Simulation summary

Ga₃BNAs₃ (space group Cm, #8) by rev-vdW-DF2 -> density of states within about 0.2 eV of the Fermi energy 0.089 states/eV per atom
TaNbV4 (space group F-43m) by r2SCAN+SOC -> density of states within about 0.2 eV of the Fermi energy 1.479 states/eV per atom
MgCaSr₂O₄ (space group Cmmm, #65) by HLE16 (remark: doubtful) -> electron effective mass m* 0.46 m_0
FeNaO₃ (space group R-3, #148) by PBEsol -> maximum local spin moment 2.062 μ_B
ordered Mg₂Si₀.₅Sn₀.₅ (space group P4/mmm, #123) by PET-OMAD-S (machine-learned potential) -> ΔE_f -0.17 eV atom⁻¹
Y₂S₃ (space group Fddd, #70) by HISS -> calculated band gap E_g 3.10 eV [experiment: Y2S3 (monoclinic, P21/m): band gap = 2.58 eV]
V2Te (space group P4/nmm) by PBEsol+DMFT -> largest screened d-shell local moment in the paramagnetic phase 0.335 μ_B, largest unscreened (instantaneous) d-shell local moment 1.948 μ_B, m*/m_band 1.321
Pt₃SrSi₂ (space group P6/mmm, #191) by PBEsol (remark: without LO-TO splitting) -> highest phonon wavenumber at q = 0 (without LO–TO splitting) 384 1/cm